Computed values

compound  case  functional  remark  result
a-Al₂O₃ slab with 7.2 surface OH per nm²  reaction O-[C4H12NSi]* + MoOCl4 → O-MoOCl3* + [C4H12NSi]Cl at a full inhibitor layer of bis(dimethylamino)dimethylsilane (bound by SiMe2(NMe2)2 + H* → SiC4H12N* + C2H7N; 1.8 per nm²), less one molecule per cell,, 1.11 nm² cell, gas at 10 Pa  transition-state theory on optB88-vdW//r2SCAN+rVV10  not checked against measurements; an unconfirmed saddle; one patch of a glass that a learned potential made; other bonds change too; the slab has a lower form; with estimated vibrations  log k (base 10, k in s⁻¹) for the surface reaction from the adsorbed state at 400 °C 9.9
a-Si₃N₄ surface at coverages of 4.3 nm⁻² for F and 4.3 nm⁻² for NH  reaction HfCp(NMe2)3 → Hf(C5H5)(NMe2)2* + NMe2* (opening one of the surface's Si-N bonds; HfCp(NMe2)3 = (cyclopentadienyl)tris(dimethylamido)hafnium), 1.16 nm² cell, gas at 10 Pa  transition-state theory on rev-vdW-DF2//r2SCAN+rVV10  this method missed its lab check on sticking probabilities; a higher saddle may lie on the way; crowded by its periodic images; its edge-sharing tetrahedra may be unusually reactive; one patch of a glass that a learned potential made; the adsorbed molecule has a nearly broken bond; the saddle covers only part of the step; the slab has a lower form; with estimated vibrations  log k (base 10, k in s⁻¹) for the surface reaction from the adsorbed state at 250 °C 10.1